Computed values

Compound	Symmetry	Case	Method	Volume [Å³/atom]
ordered YSc0.5In0.5N2	R3m	at 16 GPa	MACE-MPA-0 (machine-learned potential)	12.5
PtPd3Ge4	Pm	-	PBEsol	15.9
CoNi3Al4	P4/mmm	-	rSCAN	11.6
ordered Hf0.25Zr0.75O2	Pmm2	+1% biaxial strain in the (001) plane	PET-MAD-S 1.6 (machine-learned potential)	11.4
CdPbPCl	P3m1	-	rev-vdW-DF2	25.3
ZnGePAs	R3m	+1% biaxial strain in the (0001) plane	LDA	21.0
YAlSi2O7	C2/m	-	PBE	11.3
Ga2AlN3	P3m1	+1.6% biaxial strain in the (10-10) plane	PBEsol	11.3